Simulation summary

NaHf4Al4C7 (P-3m1) | DFT (r2SCAN) | theoretical density 7.80 g/cc | cohesive energy (E_coh) 6.50 eV atom⁻¹ | electronic density of states at the Fermi level N(EF) 0.052 per eV per atom